{"compound": "VPtNi", "space_group": "C2/c", "system": "+1.2% biaxial strain in the (001) plane", "method": "PBEsol", "longest Pt–X distance (X = first-shell neighbor) [Å]": 2.735, "strain perpendicular to the (001) plane [%]": -0.765}
{"compound": "tetragonal Mn₂CsP₂", "space_group": "I4/mmm", "method": "r²SCAN", "remark": "doubtful: the run may have ended in a false, metastable or unconverged electronic or spin state; without LO-TO splitting", "highest optical phonon frequency at Γ [1/cm]": 378}